First-principles data

When RbGeBr3 (perovskite) is measured, the band gap is 2.74 eV.
Task: estimate the r2SCAN result for rhombohedral RbGeBr3.
Answer: theoretical band gap 1.52 eV

Q: What does PBE give for VSb2O5 (space group C2/c)?
A: The largest site-resolved magnetic moment is 0.61 Bohr magnetons, the Js is 0.00 T and the energy of the lowest non-ferromagnetic order relative to the ferromagnetic state is -16 meV per magnetic atom.

Q: What does r2SCAN give for CdSiN2 (space group I-42d, #122)?
A: The total magnetic moment per atom is 0.00 μB per atom.

Q: What does PBE give for Ti6O2S (space group P63/mmc, #194) (without spin polarization)?
A: The E_f is -1.49 eV/atom.